DFT results

At the r2SCAN meta-GGA level, a free-standing 1.08 nm diameter [2-1-10] nanowire of Ta2N (space group P-3m1) (21 atoms per repeat, as Ta14N7, 300 K, current along the wire) (remark: not checked against measurements; magnetic here, unlike the bulk, perhaps spuriously) shows a Sharvin conductance of 3.89 G₀, a ballistic conductance per unit cross-sectional area of 0.330 ×10¹⁵ S/m², a ballistic G/A as a fraction of the bulk value of 0.469, a fraction of bulk conductivity at the same constant scattering time of 0.284 and a ratio of majority-spin to total ballistic conductance of 43 %. At the rev-vdW-DF2 level, the reaction Al(CH3)ClF* → AlClF* + CH3* on Al-terminated D0₂₃-ZrAl3(110) (remark: this method missed its lab check; the top lies below the separated reactants or products) shows a forward barrier Ea,fwd, referenced to the adsorbed reactant of 0.37 eV and a transition-state energy referenced to the vapour-phase reactant of -1.63 eV. At the r2SCAN meta-GGA level, interstitial C neighboring substitutional Bi (C_i–Bi_Si) in elemental silicon (Si) (net spin 1 μB at charge 0 and 0 μB at charge -1) (remark: from an extrapolated curve; such barriers missed their lab check, and real ones can be far lower) shows a classical barrier for hole capture at charge state -1 (configuration-coordinate diagram) of 1.02 eV. At the r2SCAN on r2SCAN+rVV10 geometries level, the adsorbed product of the step OH* + EtOH → OEt* + H2O on hydroxylated rutile SnO2(110), with 4.7 terminal OH and 4.7 bridging OH per nm² (coverage 0.78 per nm²) (remark: the product may have lower forms) shows a change in the vacuum energy level from the adsorbate-free to the adsorbate-covered surface of -0.13 eV. According to r2SCAN ΔSCF on r2SCAN+rVV10 geometries, a W atom (in Cl5W; bonded to 5 Cl, and to O of the surface) of reacted WCl6 (split into Cl5W (on Hf and O) and Cl (on Hf)) on a-HfO2 (6.7 OH/nm²) (coverage 0.84 per nm²) (remark: not checked against measurements; one small patch, and a learned potential made the glass; other products may be lower; less sure for a transition metal in a compound) has an initial-state contribution to the W 4f7/2 core-level shift relative to W bonded to 6 Cl in gas-phase WCl6 of -1.28 eV. At the ωB97X-D3(BJ) level, the gas-phase formation of SnH3(CH3) and AlH2(CH3) from SnH2(CH3)2 and AlH3 via ligand exchange shows a ΔS_rxn at 298 K and 1 bar of 17.1 J/(mol K) and a ZPE correction to ΔH_rxn of -0.1 kJ mol⁻¹. At the RPBE on r2SCAN geometries level, an extra Ge atom in amorphous Ru46W28N26 (relaxed from the largest voids, mean over sites) (remark: the same calculation in r2SCAN missed its lab check; a learned potential made the glass; other atoms move most in some hops; single hops understate the barrier to diffusion) shows a lowest single-hop migration barrier of 1.21 eV. At the ωB97M-V with measured sublimation enthalpies and rev-vdW-DF2's formation energy of the solid level, the reaction Ni(iPr-dad)2(g) + Si2H6(g) → NiSi2(s) + 2 iPr-dad(g) + 3 H2(g) (iPr-dad: 1,4-diisopropyl-1,4-diazabutadiene) (remark: this method missed its lab check) shows an enthalpy of reaction at 298 K of -1.41 eV. According to rev-vdW-DF2, an ordered monolayer of the phosphonic acid C11H25O3P (R-PO(OH)2 → RPO3H* + H*, R = undecyl, H* on a surface anion) on bare (10-10) surface of GaN (2.43 molecules per nm², 2 per cell) (remark: this kind of calculation missed its lab check; such changes were mostly too negative; protons moved, so the layer isn't quite the equation's product) has a work function shift ΔΦ on coating (vacuum-level step, excluding band bending) of 0.52 eV. According to HSE06 at r2SCAN's lattice, a C atom occupying an O lattice site neighboring an Al atom occupying a Hf lattice site (CO–AlHf) in hafnium zirconate (HfZrO4) (space group Pc) (polar orthorhombic phase, Hf and Zr in alternate (001) planes, charge 0, at a 3-fold site of O, C1 symmetry, local vibrational mode: the highest of 2, shared by the defect's C and Al) (remark: its lab check passed, but had no case like this) has a harmonic vibrational frequency of 878 1/cm. At the HISS level, S on Zn's site in zinc-blende ZnS (space group F-43m) (net spin 1 μB at charge +1 and 0 μB at charge 0) (remark: such values missed their lab check) shows a Franck–Condon relaxation energy in charge state +1 after a vertical transition from charge state 0 of 0.62 eV, a SHR in charge state +1, from the geometry of charge state 0 of 39, a 1D effective phonon energy ħΩ, charge +1, +1/0 CCD of 14 meV, a Franck–Condon relaxation energy in charge state 0 after a vertical transition from charge state +1 of 0.66 eV, a SHR in charge state 0, from the geometry of charge state +1 of 31 and a 1D effective phonon energy ħΩ, charge 0, +1/0 CCD of 20 meV. At the rev-vdW-DF2 level, Ru(acac)3* ⟶ Ru(CH3C(O)CHC(CH2)O)(acac)2* + H* over Ru(0001) at a precoverage of 15.7 Si nm⁻² (1.59 nm² cell, acac: acetylacetonate) (remark: this method missed its lab check on clean surfaces' barriers; the search may have missed a lower arrangement of the layer) shows a forward barrier Ea,fwd, referenced to the adsorbed reactant of 0.76 eV, a reverse Ea relative to isolated adsorbed products of 3.14 eV and a transition-state energy referenced to the vapour-phase reactant of -0.42 eV. According to ωB97M-V without VV10//ωB97X-D3(BJ), gaseous La(NEtMe)2(OH) (name: bis(ethylmethylamido)(hydroxo)lanthanum) has a permanent dipole moment of 2.02 D. At the HISS level, an Au atom occupying an Al lattice site (AuAl) in aluminium nitride (AlN) (net spin 2 μB at charge 0 and 1 μB at charge -1) (remark: such values missed their lab check) shows an Eem^vert (e⁻ capture, initial q = 0) of 3.65 eV, a vertical photoionization energy for electron emission from charge state -1 of 4.83 eV, a classical (Franck-Condon) emission energy for radiative hole capture at charge -1 of 1.79 eV and a vertical photoionization energy for hole emission from charge state 0 of 2.97 eV. According to PBEsol (partly with r2SCAN force constants) + T-matrix, an Au atom occupying a Mg lattice site (AuMg) in magnesium monoxide (MgO) (charge -1) (remark: not checked against measurements; the defect's scattering is probably a little low; a charged defect's resonance can depend on the cell's size) has a ν_res, lowest resonant scattering frequency of phonons, sharp or broad, from phase shifts of 1.7 THz. According to rev-vdW-DF2, an AbC AbC-stacked parallel bilayer of CdI2-structured ZnBr2 on HfSe2 (sites lettered from the bottom, anions in capitals, strained to a common lattice) (remark: not checked against measurements) has a vacuum-aligned VBM (upper-side vacuum) of -5.588 eV and an EC − E_vac,top of -5.083 eV.